Computed values

Within r2SCAN, Na2H3CO4F (No. 11) (-1% biaxial strain in the (010) plane) is found to have a longest Na–X distance (X = first-shell neighbor) of 2.451 Å and an out-of-plane strain ε⊥ for the (010) orientation of 0.688 %.
the lithium manganese sulfide LiMn2S4 (No. 227) was studied in PBE, where its cell volume per atom equals 17.1 Å³ per atom.